Calculated properties

Within LAK, Sn$_2$MgO$_3$ [Pmn2$_1$, orthorhombic] (+2% biaxial strain in the (001) plane) is found to have a hole effective mass (harmonic mean over directions) of 0.644 mₑ and a median ħω of optical transitions of 4.507 eV.

Within PBEsol, Rh$_5$Co [P$\bar{3}$m1, trigonal] (+1% biaxial strain in the (0001) plane) is found to have a lattice strain Δd/d$_0$ of the (0001) planes of -0.510 %.

ScIrRu$_2$ [P4/mmm, tetragonal] was studied in PBEsol, where its atomic volume equals 14.6 Å³ per atom.

Within HSE06, Hf$_2$TiSe$_3$Te$_3$ [P3m1, trigonal] is found to have a near-Fermi-level density of states (DOS, window half-width ≈ 0.2 eV) of 0.142 states/eV per atom.

Within HSE06, ordered PtGeTe$_{0.5}$Se$_{0.5}$ [P2$_1$, monoclinic] is found to have a cell parameter a of 6.150 Å, a length of lattice vector b of 6.154 Å, a unit cell dimension c of 6.153 Å, a density of 10.58 g/cc, an average nearest-neighbour interatomic distance of 2.512 Å and an angle between the a and c axes of the conventional cell of 90.88 deg.

Within PBEsol, LiSnH [P2$_1$/m, monoclinic] is found to have an atomic volume of 16.2 Å³ per atom.

Within PBEsol, FeInO$_4$ [I4$_1$md, tetragonal] (on the lattice of FeAlO4) (remark: doubtful: the gap is so narrow that the bands may be crossed or inverted) is found to have a theoretical bandgap of 0.03 eV.

Within PBEsol, La$_2$AgSi$_2$ [C2/m, monoclinic] is found to have an atomic volume of 23.4 Å³ per atom.

HfMn$_2$Hg$_3$ [P4/mmm, tetragonal] was studied in MACE-MPA-0 (machine-learned potential), where its formation energy equals 0.18 eV atom⁻¹.

IrB2 [Pmmn] was studied in TPSS, where its atomic volume equals 9.5 Å³ per atom.

Ba$_3$Ag$_3$Cd$_2$InGe$_6$ [F222, orthorhombic] was studied in PET-OMat-S (machine-learned potential), where its Voigt–Reuss–Hill shear modulus equals 26.02 GPa, its Hill Young's modulus E$_H$ equals 66.15 GPa, its Hill-averaged Poisson ratio equals 0.271, its longitudinal wave velocity of the polycrystalline aggregate equals 3.510 km s⁻¹, its transverse wave speed c$_T$ in a polycrystalline solid equals 1.967 km s⁻¹ and its Θ$_D$ (elastic) equals 223.3 K.

Hf2Pd3Au4 [C2/m] (+0.8% uniaxial strain along [010]) was studied in r²SCAN, where its theoretical bandgap equals 0.00 eV.

Within B3LYP, ordered Mg$_{0.4}$Zn$_{0.6}$S$_{0.4}$Se$_{0.6}$ [Imm2, orthorhombic] is found to have a theoretical minimum direct band gap of 3.127 eV.

Mg$_2$Sc$_2$Ti [I4/mmm, tetragonal] was studied in TPSS (remark: doubtful: it includes the strain energy of another functional's geometry), where its formation energy equals -0.01 eV atom⁻¹.

MnCo2Pb [Fm-3m] (+1.5% uniaxial strain along [001]) was studied in r²SCAN, where its theoretical bandgap equals 0.00 eV.

Within HSE06, In$_3$GaAl$_2$As$_6$ [Cm, monoclinic] (+2.4% biaxial strain in the (001) plane) is found to have a longest Ga–X distance (X = first-shell neighbor) of 2.526 Å and a lattice strain Δd/d$_0$ of the (001) planes of -1.919 %.